Calculated properties

Formula; Space group; Theory; Valence band edge splitting ΔEv between spin channels [eV]; Energy separation between the spin-up and spin-down conduction band minima [eV]
monoclinic K2Pu2O7; P2_1/m, monoclinic; r2SCAN+U; 0.74; 0.51
triclinic Sr16V12O39; P1, triclinic; r2SCAN+U; 0.03; 0.32
rhombohedral K3LiU3S8; R-3m, rhombohedral; r2SCAN+rVV10; 1.39; 0.89
monoclinic Rb2Co(SO4)2·6H2O; P2_1/c, monoclinic; r2SCAN+U; 0.32; 0.94
monoclinic YAg2F6; C2/m, monoclinic; r²SCAN; 0.33; 3.00
tetragonal Fr3MnBr5; I4/mcm, tetragonal; r2SCAN+U+rVV10; 0.06; 0.29
tetragonal Fr2NbI2Br4; I4/mmm, tetragonal; r2SCAN+rVV10; 1.26; 0.46
triclinic C20H20Cl4CuN14; P-1, triclinic; r2SCAN+rVV10; 0.40; 0.00
monoclinic V(CO3)2; C2/c, monoclinic; r2SCAN+U; 0.76; 0.71
RbLi2CeI6; R3; r2SCAN+U; 0.42; 0.88
triclinic KEu(SO4)F; P-1, triclinic; r²SCAN; 5.07; 0.21
CsCuPuS3; Cmcm; r2SCAN+rVV10; 0.41; 1.32
erythrite (Co3(AsO4)2·8H2O); -; r2SCAN+U+rVV10; 0.00; 0.13
tetragonal CaMg30NiO32; P4/mmm, tetragonal; r2SCAN+U; 0.44; 0.76
hexagonal Ca5Cr3O12Cl; P6_3, hexagonal; r2SCAN+U; 0.03; 0.04
triclinic Rb2Np3RuO12; P-1, triclinic; r2SCAN+U; 0.62; 0.34
rhombohedral NaLi2NpBr6; R3, rhombohedral; r2SCAN+U; 1.34; 0.85
BaCa2VF8; P2/m; r2SCAN+U; 4.68; 0.13
rhombohedral Fr2LiPd3F12; R-3m, rhombohedral; r²SCAN; 0.07; 0.03
monoclinic RbTl2F8; C2/m, monoclinic; r²SCAN; 0.04; 1.59
triclinic C28H32Br2CuN8O2; P-1, triclinic; r2SCAN+rVV10; 0.00; 1.75
triclinic KLi2SnF8; P-1, triclinic; r²SCAN; 0.35; 3.56
C14H18CuMo4N10O13; P-1; r2SCAN+rVV10; 0.05; 0.61
InPuSnCl6; P42nm; r2SCAN+U; 0.23; 1.48